* AlVO4 in P2/c, #13, neutral oxygen-site vacancy (v(O)) (next to 2 Al and 1 V), supercell size: 24 atoms: DFT-PBEsol net magnetic moment of the simulation cell (spin only) 2 Bohr magnetons, largest atomic spin magnetic moment 0.524 Bohr magnetons
* ordered In0.25Ga0.75, thin (100)-oriented layer, ~8 Å slab cut parallel to {110} of the tetragonal parent structure, with Sn occupying the outermost Ga sites: HISS mean density of states in a window of roughly ±0.2 eV centred on EF 0.389 states/eV per atom
* Al2Si2S5O in Cm, #8: DFT (r2SCAN) polycrystalline transverse sound velocity 4.382 km/s, θD^el 556.8 K
* FeCo2PtNi4 in P4mm, neutral Ni-on-Pt antisite, 32-atom cell, from the pure elements: DFT-PBEsol E_form 0.31 eV
* V3Mo in Cmcm, #63, (110) surface plane, thickness t = 4.9 Å: HSEsol mean density of states in a window of roughly ±0.2 eV centred on EF 0.636 states/eV per atom
* BaAs2P in C2/m, #12: DFT-PBEsol lowest zone-center optical phonon frequency (negative if imaginary) 52.71 cm-1
* WNi3Zn2 in P4/mmm, #123: r2SCAN+rVV10 mean density of states in a window of roughly ±0.2 eV centred on EF 0.539 states/eV per atom
* AgS2 in Fmmm, #69, two-dimensional (2D) nanosheet, 2 monolayers: DFT (LDA) ionization potential (IP) 5.46 eV
* Fe6Ga in R-3m, #166, (0001) surface plane, thickness t = 5.7 Å: HISS (remark: doubtful: the cells may be in different spin or electronic states, so their differences needn't come from the stated change) work function Φ 3.27 eV
* Hf2MoPtSi2 in Pmn2_1, #31, zirconium on the hafnium site (Zr(Hf)) (9-fold site), substituted fraction x = 1/8: DFT (r2SCAN) ΔV_atom/V_atom 0.386 %
* In4Ga3As4Sb3 in R3m, #160: DFT-PBEsol arithmetic mean of the Voigt and Reuss shear moduli 26.96 GPa, isotropic Young's modulus in the Voigt–Reuss–Hill (VRH) scheme 69.00 GPa, single-crystal elastic constant C11 91.65 GPa, single-crystal elastic constant C12 32.54 GPa, single-crystal elastic constant C13 29.18 GPa
* ordered Ba0.25Sr0.75S in P4/mmm, #123: hybrid DFT (HSE06) effective mass of electrons 0.43 m_0
* GdNiAl in P-62m, #189: hybrid DFT (HSE06) magnetic moment 2.45 μB/atom
* WMoSSe3, sheet: hybrid DFT (HSE06) computed largest spacing between adjacent energy levels near the Fermi level 2.196 eV, computed energy gap between occupied and unoccupied states 2.196 eV
* VPt3Zn2 in P4/mmm, #123, (101) surface plane, thickness t = 10.7 Å: DFT (r2SCAN) work function Φ 4.79 eV
* ZrTi2Sn2Se10 in C2/m, sheet, 1 layer: HSE06+D3(BJ) (remark: doubtful: it includes the strain energy of another functional's geometry) ΔEf -0.81 eV per atom
* LiZnCl3 in C2/m, #12, two-dimensional (2D) nanosheet, 2 monolayers: r2SCAN+D3(BJ) electron affinity χ 2.94 eV
* rutile WO2, (101) surface plane, thickness t = 9.4 Å: DFT (r2SCAN) ⟨dNN⟩ 1.951 angstrom, slab thickness between the outermost nuclei 8.361 angstrom, shortest interatomic distance 1.877 angstrom
* Hf3TiNi4Ga2Bi2 in C2, #5: DFT (r2SCAN) (remark: doubtful) effective mass of electrons 0.61 m_0
* TiTaSe4 in C2/m, #12: PET-OMAD-S (machine-learned potential) θD^el 242.8 K
* Ag5Ga4 in I4/mmm, (110) surface, 21.0 Å film: hybrid DFT (HSE06) computed E_gap 0.00 eV
* La3YO6 in R-3, #148, lead on the yttrium site (Pb(Y)) (site 1 of 2), substituted fraction x = 1/4: SCAN+rVV10 computed largest spacing between adjacent energy levels near the Fermi level 2.099 eV, computed energy gap between occupied and unoccupied states 0.442 eV
* HfTaB4 in P6/mmm, #191: DFT-PBEsol ΔEf -0.91 eV per atom
* SrMoF6 in Fm-3m, O substituting for F, 1 in 24: DFT-PBEsol mean density of states in a window of roughly ±0.4 eV centred on EF 0.417 states/eV per atom, near-EF spin polarization 99.95 %, net magnetic moment of the simulation cell (spin only) 7 Bohr magnetons, largest atomic spin magnetic moment 1.234 Bohr magnetons